Simulation summary

With DFT (r2SCAN), we obtain for Mg3ScRu2Ir2Zn4 in Cm an average distance from Mg to its 12 nearest neighbors of 2.808 Å and an average distance from Sc to its 12 nearest neighbors of 2.825 Å. Calculations on Zn$_{3}$MgCu$_{4}$Au in Fmm2 with DFT (r2SCAN) yield an average distance from Mg to its 12 nearest neighbors of 2.719 Å. With DFT (r2SCAN), we obtain for InMgPd$_{6}$ in Cmmm an average distance from Mg to its 12 nearest neighbors of 2.806 Å.